Task: estimate the r2SCAN+rVV10 result for ZnO (wurtzite), Cd content 41.7% of cation sites (fully relaxed, single Zn28Cd20O48 SQS, single domain) (remark: not checked against measurements; the gap is narrow, which makes responses unsure).
Answer: elastic stiffness constant C11 170 GPa, elastic stiffness constant C12 119 GPa, elastic stiffness constant C13 109 GPa, elastic stiffness constant C33 166 GPa and elastic stiffness constant C44 25 GPa

Task: estimate the PBEsol result for polar orthorhombic (Pca21) Hf0.5Zr0.5O2 with Ca on 3.12% of the cation sites and compensating vacancies on 1.56% of the O sites ((111) film at -1% biaxial strain, one quasi-random Zr16Hf15CaO63 cell, single domain, axis 1 the long one and 3 along the polarization as counted from fluorite) (remark: not checked against measurements).
Answer: elastic stiffness constant C11 385 GPa, elastic stiffness constant C22 381 GPa, elastic stiffness constant C33 374 GPa, elastic stiffness constant C23 131 GPa, elastic stiffness constant C13 128 GPa and elastic stiffness constant C12 159 GPa

Q: What does LDA give for polar orthorhombic (Pca21) Hf0.5Zr0.5O2 with Ce on 12.5% of the cation sites ((001) film at -2% biaxial strain, one quasi-random Hf14Zr14Ce4O64 cell, single domain, axis 1 the long one and 3 along the polarization as counted from fluorite) (remark: not checked against measurements)?
A: The elastic stiffness constant C11 is 436 GPa, the elastic stiffness constant C22 is 404 GPa, the elastic stiffness constant C33 is 428 GPa, the elastic stiffness constant C23 is 164 GPa, the elastic stiffness constant C13 is 164 GPa and the elastic stiffness constant C12 is 204 GPa.

Task: estimate the r2SCAN+rVV10 result for polar Pca2₁ ZrO2 containing Ca on 3.12% of cation sites together with compensating O-site vacancies on 1.56% of O sites ((111) film, +1% biaxial strain, Zr31CaO63 SQS cell, single domain, axis 1 = long axis, axis 3 ∥ P (fluorite reference)) (remark: not checked against measurements).
Answer: elastic stiffness constant C11 330 GPa, elastic stiffness constant C22 367 GPa, elastic stiffness constant C33 368 GPa, elastic stiffness constant C23 120 GPa, elastic stiffness constant C13 100 GPa and elastic stiffness constant C12 128 GPa

Q: What does LDA give for GaN (wurtzite), B content 2.08% of cation sites (fully relaxed, single Ga47BN48 SQS, single domain) (remark: not checked against measurements)?
A: The elastic stiffness constant C11 is 371 GPa, the elastic stiffness constant C12 is 139 GPa, the elastic stiffness constant C13 is 101 GPa, the elastic stiffness constant C33 is 414 GPa and the elastic stiffness constant C44 is 98 GPa.

Task: estimate the r2SCAN result for Ce-doped polar orthorhombic (Pca2_1) HfO2 with Ce on 12.5% of cation sites, the dopants filling adjacent cation planes normal to the polar phase's c axis in turn (mechanically free, Hf28Ce4O64 cell, monodomain, long axis as 1, polarization as 3, sign of P taken from the fluorite reference) (remark: not checked against measurements).
Answer: elastic stiffness constant C11 350 GPa, elastic stiffness constant C22 400 GPa, elastic stiffness constant C33 391 GPa, elastic stiffness constant C23 136 GPa, elastic stiffness constant C13 109 GPa and elastic stiffness constant C12 143 GPa

Task: estimate the r2SCAN result for GaN (wurtzite), Zn content 25% and Ti content 25% of cation sites (fully relaxed, single Ga24Zn12Ti12N48 SQS, single domain) (remark: not checked against measurements).
Answer: elastic stiffness constant C11 291 GPa, elastic stiffness constant C12 133 GPa, elastic stiffness constant C13 116 GPa, elastic stiffness constant C33 289 GPa and elastic stiffness constant C44 74 GPa

Q: What does r2SCAN+rVV10 give for Ti-alloyed polar Pca2₁ Hf0.5Zr0.5O2 with Ti on 12.5% of cation sites ((001) film, 0% biaxial strain, Hf14Zr14Ti4O64 SQS cell, single domain, axis 1 = long axis, axis 3 ∥ P (fluorite reference)) (remark: not checked against measurements)?
A: The elastic stiffness constant C11 is 295 GPa, the elastic stiffness constant C22 is 379 GPa, the elastic stiffness constant C33 is 369 GPa, the elastic stiffness constant C23 is 110 GPa, the elastic stiffness constant C13 is 65 GPa and the elastic stiffness constant C12 is 103 GPa.

Q: What does LDA give for polar orthorhombic (Pca21) ZrO2 with uncompensated vacancies on 3.12% of the O sites ((001) film at +2% biaxial strain, Zr32O62 cell, single domain, axis 1 the long one and 3 along the polarization as counted from fluorite) (remark: not checked against measurements)?
A: The elastic stiffness constant C11 is 321 GPa, the elastic stiffness constant C22 is 353 GPa, the elastic stiffness constant C33 is 286 GPa, the elastic stiffness constant C23 is 104 GPa, the elastic stiffness constant C13 is 95 GPa and the elastic stiffness constant C12 is 115 GPa.

Task: estimate the LDA result for GaN (wurtzite), Mg content 25% and W content 8.33% of cation sites (fully relaxed, single Ga32Mg12W4N48 SQS, single domain) (remark: not checked against measurements; the gap is narrow, which makes responses unsure).
Answer: elastic stiffness constant C11 275 GPa, elastic stiffness constant C12 118 GPa, elastic stiffness constant C13 97 GPa, elastic stiffness constant C33 274 GPa and elastic stiffness constant C44 72 GPa

Task: estimate the r2SCAN+rVV10 result for polar orthorhombic (Pca21) ZrO2 with Gd on 3.12% of the cation sites and F on 1.56% of the anion sites (stress-free, one quasi-random Zr31GdO63F cell, single domain, axis 1 the long one and 3 along the polarization as counted from fluorite) (remark: not checked against measurements).
Answer: elastic stiffness constant C11 368 GPa, elastic stiffness constant C22 382 GPa, elastic stiffness constant C33 368 GPa, elastic stiffness constant C23 125 GPa, elastic stiffness constant C13 109 GPa and elastic stiffness constant C12 145 GPa

Q: What does LDA give for polar Pca2₁ Hf0.5Zr0.5O2 containing Y on 6.25% of cation sites together with compensating O-site vacancies on 1.56% of O sites ((111) film, -1% biaxial strain, Hf15Zr15Y2O63 SQS cell, single domain, axis 1 = long axis, axis 3 ∥ P (fluorite reference)) (remark: not checked against measurements)?
A: The elastic stiffness constant C11 is 413 GPa, the elastic stiffness constant C22 is 398 GPa, the elastic stiffness constant C33 is 385 GPa, the elastic stiffness constant C23 is 140 GPa, the elastic stiffness constant C13 is 145 GPa and the elastic stiffness constant C12 is 180 GPa.

Task: estimate the PBEsol result for AlN (wurtzite), Sc content 8.33% of cation sites (film orientation (0001), -2% biaxial strain, single quasi-random Al44Sc4N48 supercell, mono-domain) (remark: not checked against measurements).
Answer: elastic stiffness constant C11 381 GPa, elastic stiffness constant C12 164 GPa, elastic stiffness constant C13 121 GPa, elastic stiffness constant C33 359 GPa and elastic stiffness constant C44 95 GPa

Q: What does PBEsol give for lanthanum-doped wurtzite ZnO (8.33% of the cation sites) with 4.17% compensating cation vacancies (fully relaxed, single Zn42La4O48 SQS, single domain) (remark: not checked against measurements)?
A: The elastic stiffness constant C11 is 171 GPa, the elastic stiffness constant C12 is 102 GPa, the elastic stiffness constant C13 is 92 GPa, the elastic stiffness constant C33 is 194 GPa and the elastic stiffness constant C44 is 30 GPa.

Task: estimate the HSE06 result for polar Pca2₁ HfO2 containing Ba on 6.25% of cation sites together with compensating O-site vacancies on 3.12% of O sites (zero external stress, one Hf30Ba2O62 SQS supercell, one domain, index 1 for the long axis and 3 for the polar axis, pointing along P relative to fluorite) (remark: not checked against measurements).
Answer: elastic stiffness constant C11 328 GPa, elastic stiffness constant C22 341 GPa, elastic stiffness constant C33 356 GPa, elastic stiffness constant C23 107 GPa, elastic stiffness constant C13 91 GPa and elastic stiffness constant C12 114 GPa

Task: estimate the r2SCAN+rVV10 result for AlN (wurtzite), Mg content 8.33% and Hf content 8.33% of cation sites (film orientation (0001), 0% biaxial strain, single quasi-random Al40Mg4Hf4N48 supercell, mono-domain) (remark: not checked against measurements).
Answer: elastic stiffness constant C11 358 GPa, elastic stiffness constant C12 142 GPa, elastic stiffness constant C13 117 GPa, elastic stiffness constant C33 305 GPa and elastic stiffness constant C44 110 GPa